Al3Sc (Pm-3m), randomly placed Sb atoms on Al sites, 12.0 per 100 lattice sites, or 16% of the Al sites by GGA-PBEsol => minimum Sb–Sb nearest-neighbor distance 2.92 angstrom, d_min(Sb–Sc) 2.83 angstrom, d_min(Sb–Al) 2.81 angstrom, minimum Sc–Sc nearest-neighbor distance 3.98 angstrom, d_min(Sc–Al) 2.81 angstrom, minimum Al–Al nearest-neighbor distance 2.72 angstrom
CuAl2 (I4/mcm, #140), random substitution of aluminum by antimony, c = 11.9/100 per lattice site, or 18% relative to Al sites only by GGA-PBEsol (remark: not fully relaxed) => minimum Sb–Sb nearest-neighbor distance 2.88 angstrom, d_min(Sb–Cu) 2.55 angstrom, d_min(Sb–Al) 2.69 angstrom, minimum Cu–Cu nearest-neighbor distance 2.42 angstrom, d_min(Cu–Al) 2.45 angstrom, minimum Al–Al nearest-neighbor distance 2.60 angstrom